DFT results

Crystal, Symmetry, Case, Method, Electron affinity [eV]
CaK2S4Sn2 (100), C2/m, t_film = 13.0 Å, r2SCAN+D3(BJ), 2.84
Sn2GeSi, P21/m, "(010) surface, 6.4 Å film, hydrogen-capped", LDA, 3.69
Cd3Mg2S4Te (11-20), R3m, t_film = 4.2 Å, r2SCAN+rVV10, 3.48
AsBaO6Sb (11-20), P312, t_film = 10.3 Å, HSE06, 3.63